First-principles data

| Crystal | Symmetry | Case | Functional | Result | observed |
|---|---|---|---|---|---|
| ZrO2 | No. 12 | (100)-oriented surface | DFT (r2SCAN) | surface energy 0.5 J/m^2 | ZrO2 (monoclinic, P21/c): mean surface energy = 3.4 J/m² (surface enthalpy, anhydrous surface, averaged over facets, calorimetry on nanoparticles) |
| Y2ScZrO5N | No. 160 | - | DFT (r2SCAN) | bulk elastic modulus 170 GPa | - |
| Re2FeB | P63/mmc | - | DFT (r2SCAN) | net spin moment 0.0 μB per atom | - |
| BiSbF | No. 166 | - | r2SCAN+rVV10 | enthalpy of formation -0.9 eV atom⁻¹ | - |